Simulation summary

crystal	space group	case	method	remark	Hf-177 isotropic HFCC [MHz]	axial part (A∥ − A_iso)/2 of the ¹⁷⁷Hf hyperfine tensor [MHz]
monoclinic hafnium oxide	P21/c, no. 14	Zr_Hf-La_Hf, charge 0, spin 1/2, about C1 symmetry, nucleus: Hf with 7 O at 2.03 to 2.22 Å, 3.12 Å from the atom with the most spin	PBEsol on HSE06 geometries	the isotropic part lacks core polarization	-6.73	-0.24
ordered Hf0.5Zr0.5O2	Pc, no. 7	La_Zr-F_O, polar orthorhombic phase, Hf and Zr in alternate (001) planes, charge +1, spin 1/2, on the O site with 2 Hf and 1 Zr at a mean 2.11 Å, about C1 symmetry, nucleus: Hf with 7 O at 2.01 to 2.33 Å, 2.09 Å from the atom with the most spin	PBEsol on HSE06 geometries	a lower, rearranged state exists; the isotropic part lacks core polarization	-16.0	-0.79